PBEsol predicts that orthorhombic Al4InAs3P2 [Imm2] has a m_e* of 0.37 m_e. r2SCAN gives trigonal Hg2BeTe3 [P3m1] (remark: doubtful: the gap is so narrow that the bands may be inverted) a m_e* of 0.04 m_e. vdW-DF3-opt1 predicts that In2AlP2As [Cm] has a m_e* of 0.06 m_e. AK13 gives CsCuCdTe2 [Cmme] (remark: doubtful) a m_e* of 0.66 m_e. r2SCAN gives cubic GaIrTaLi [F-43m] a m_e* of 0.37 m_e. SCAN predicts that MgCu2GeTe3Se [Cm] (remark: doubtful: the gap is so narrow that the bands may be inverted) has a m_e* of 0.06 m_e. PBEsol gives Be2CdHgSe4 [I-4] a m_e* of 0.14 m_e. HSE06+D3(BJ) gives La3YO4Br2I2 [I4mm] a m_e* of 0.54 m_e. r2SCAN gives monoclinic ScYLi2Se3S [Pm] (remark: doubtful) a m_e* of 0.55 m_e. PBEsol predicts that trigonal Ca2SrAs2 [P-3m1] has a m_e* of 0.66 m_e. HSE06 gives BaCdSnO4 [Pmc21] a m_e* of 0.32 m_e. r2SCAN predicts that cubic CdSrCs2Cl6 [Fm-3m] has a m_e* of 0.43 m_e. r2SCAN gives triclinic B6N2P2SbAs [P1] a m_e* of 0.44 m_e. HISS gives rhombohedral Zn4MgSe2Te3 [R3m] a m_e* of 0.16 m_e. HSE06 gives rhombohedral Al2Ga4BAs7 [R3m] a m_e* of 0.13 m_e. EV93 predicts that cubic AuSrBaP [F-43m] has a m_e* of 0.18 m_e.